First-principles data

r²SCAN shifted to the HSE06 gap gives SrAlPuO6 (P-31c) a refractive index at long wavelengths of 2.11, an electronic permittivity of 4.46, a refractive index at 589 nm of 2.22, a birefringence at long wavelengths of 0.189, a birefringence at 589 nm of 0.231 and a Abbe number of 11.
r²SCAN+rVV10 shifted to the HSE06 gap gives Cl6In2KTl3 (C2/m) a refractive index at long wavelengths of 2.08, an electronic permittivity of 4.32, a refractive index at 589 nm of 2.20, a birefringence at long wavelengths of 0.005, a birefringence at 589 nm of 0.006 and a Abbe number of 10.
r²SCAN+rVV10 shifted to the HSE06 gap gives C8H12N2O5 (P-1) a refractive index at long wavelengths of 1.59, an electronic permittivity of 2.54, a refractive index at 589 nm of 1.61, a birefringence at long wavelengths of 0.144, a birefringence at 589 nm of 0.151 and a Abbe number of 59.
r²SCAN+rVV10 shifted to the HSE06 gap predicts that Tl4HoTm3S8 (R-3m) has a refractive index at long wavelengths of 2.59, an electronic permittivity of 6.71, a refractive index at 589 nm of 2.76, a birefringence at long wavelengths of 0.095, a birefringence at 589 nm of 0.118 and an onset of direct absorption at 1 per μm of 3.33 eV.
r²SCAN shifted to the HSE06 gap gives AlBa2S6Ta (R-3m) a refractive index at long wavelengths of 2.87, an electronic permittivity of 8.26, a refractive index at 589 nm of 3.83, a birefringence at long wavelengths of 0.151, a birefringence at 589 nm of 0.505 and an onset of direct absorption at 1 per μm of 1.83 eV.
r²SCAN+rVV10 shifted to the HSE06 gap predicts that Cl5NaNpRb (C2/c) has a refractive index at long wavelengths of 1.61, an electronic permittivity of 2.59, a refractive index at 589 nm of 1.63, a birefringence at long wavelengths of 0.021, a birefringence at 589 nm of 0.023 and a Abbe number of 40.
r²SCAN shifted to the HSE06 gap predicts that lithium gallium nitride (Ia-3) has a refractive index at long wavelengths of 2.12, an electronic permittivity of 4.50, a refractive index at 589 nm of 2.19, a Abbe number of 23, an onset of direct absorption at 1 per μm of 3.77 eV and a computed onset above band gap of 0.02 eV.
r²SCAN+U+rVV10 shifted to the HSE06 gap gives Br6GaTiTl2 (P-1) a refractive index at long wavelengths of 2.20, an electronic permittivity of 4.85, a refractive index at 589 nm of 2.37, a birefringence at long wavelengths of 0.067, a birefringence at 589 nm of 0.098 and an onset of direct absorption at 1 per μm of 2.49 eV.
r²SCAN+rVV10 shifted to the HSE06 gap predicts that Ca4GeI4 (C2/m) has a refractive index at long wavelengths of 2.43, an electronic permittivity of 5.88, a refractive index at 589 nm of 2.91, a birefringence at long wavelengths of 0.084, a birefringence at 589 nm of 0.074 and an onset of direct absorption at 1 per μm of 1.24 eV.
r²SCAN shifted to the HSE06 gap predicts that K2O6Sr2Te (C2/m) has a refractive index at long wavelengths of 1.68, an electronic permittivity of 2.83, a refractive index at 589 nm of 1.71, a birefringence at long wavelengths of 0.047, a birefringence at 589 nm of 0.050 and a Abbe number of 40.
r²SCAN shifted to the HSE06 gap gives CuPuS3Tl (Cmcm) a refractive index at long wavelengths of 2.88, an electronic permittivity of 8.32, a refractive index at 589 nm of 3.62, a birefringence at long wavelengths of 0.525, a birefringence at 589 nm of 1.516 and an onset of direct absorption at 1 per μm of 1.72 eV.
r²SCAN+rVV10 shifted to the HSE06 gap predicts that C3H12Ga2N2Se7 (P21) has a refractive index at long wavelengths of 2.21, an electronic permittivity of 4.87, a refractive index at 589 nm of 2.34, a birefringence at long wavelengths of 0.296, a birefringence at 589 nm of 0.368 and an onset of direct absorption at 1 per μm of 2.70 eV.
r²SCAN+rVV10 shifted to the HSE06 gap predicts that Cl8Li2PaSr (Cmmm) has a refractive index at long wavelengths of 1.67, an electronic permittivity of 2.77, a refractive index at 589 nm of 1.69, a birefringence at long wavelengths of 0.043, a birefringence at 589 nm of 0.046 and a Abbe number of 48.
r²SCAN shifted to the HSE06 gap gives calcium plumbate (Pbam) a refractive index at long wavelengths of 2.04, an electronic permittivity of 4.15, a refractive index at 589 nm of 2.11, a birefringence at long wavelengths of 0.034, a birefringence at 589 nm of 0.046 and a Abbe number of 16.
r²SCAN shifted to the HSE06 gap gives H2NaNpO4 (P212121) a refractive index at long wavelengths of 1.79, an electronic permittivity of 3.22, a refractive index at 589 nm of 1.82, a birefringence at long wavelengths of 0.215, a birefringence at 589 nm of 0.219 and a Abbe number of 40.
r²SCAN+U+rVV10 shifted to the HSE06 gap predicts that Br8Cu2Ni (P-1) has a refractive index at long wavelengths of 2.56, an electronic permittivity of 6.54, a refractive index at 589 nm of 2.59, a birefringence at long wavelengths of 1.294, a birefringence at 589 nm of 1.488 and an onset of direct absorption at 1 per μm of 1.68 eV.